Computed values

compound; space group; functional; average volume per atom [A^3/atom]
Ti6In2O; C2/m; r2SCAN; 16.3